Calculated properties

## rhombohedral YScO₃ [R3̄c, #167]
PBE results
calculated E_g^dir: 3.762 eV

## monoclinic Sn₂Pb₃Si₃ [Pm, #6], at 1.5 GPa
PBE results
electronic DOS in a window of about ±0.2 eV centered on the Fermi energy: 0.395 states/eV per atom